DFT results

formula & system & method & remark & dissociation energy at 0 K [eV] \\
\hline
reaction BeBr⁺(g) → Be⁺(g) + Br(g) & - & ωB97M-V//ωB97X-D3(BJ) & not checked against measurements & 3.69 \\
gas-phase dissociation GeMe(CF3)⁻ → GeMe + CF3⁻ & - & ωB97M-V//ωB97X-D3(BJ) & not checked against measurements & 2.37 \\
gas-phase reaction SO(OH)$_{2}$⁻ (weakly bound complex) → S(OH)$_{2}$⁻ + O & parent molecule: sulfurous acid & ωB97M-V//ωB97X-D3(BJ) & not checked against measurements & 6.84 \\
gas-phase dissociation Y(MeCp)⁺ → Y + MeCp⁺ & - & ωB97M-V//ωB97X-D3(BJ) & not checked against measurements; an atom's spin-orbit lowering may be too small; a ground state's spin is unsure & 6.50 \\
gas-phase dissociation SiCl3(NEt2)⁻ → SiCl3⁻ + NEt2 & - & ωB97M-V//ωB97X-D3(BJ) & not checked against measurements & 1.36 \\
gas-phase dissociation Sn(OH)(dmap)⁻ (rearranged) → Sn(OH) + dmap⁻ & dmap: 1-dimethylamino-2-propoxo & ωB97M-V//ωB97X-D3(BJ) & not checked against measurements; the ion is at best metastable; a dipole-bound anion wouldn't show in this basis & 2.36 \\
gas-phase dissociation Si(OH)(OtBu)⁺ → Si(OH) + OtBu⁺ (rearranged) & - & ωB97M-V//ωB97X-D3(BJ) & not checked against measurements & 2.27 \\
IrF$_{4}$⁻(g) → IrF$_{3}$⁻(g) + F(g) & - & ωB97M-V//ωB97X-D3(BJ) & not checked against measurements; a ground state's spin is unsure & 5.13 \\
the gas-phase dissociation SnF4(PMe3)⁺ → SnF4 + PMe3⁺ & - & ωB97M-V//ωB97X-D3(BJ) & not checked against measurements & 0.20 \\
gas-phase dissociation CoCp(C2H4)2⁺ → CoCp(C2H4) + C2H4⁺ & - & ωB97M-V//ωB97X-D3(BJ) & not checked against measurements; the double hybrid and the other functionals disagree & 4.37 \\
unimolecular decomposition AsBr$_{2}$⁻ → Br⁻ + AsBr in vacuum & - & ωB97M-V//ωB97X-D3(BJ) & not checked against measurements; a ground state's spin is unsure & 1.19 \\
gas-phase dissociation Si(nPr)Cl3⁻ → Si(nPr)Cl2 + Cl⁻ & - & ωB97M-V//ωB97X-D3(BJ) & not checked against measurements & 1.55 \\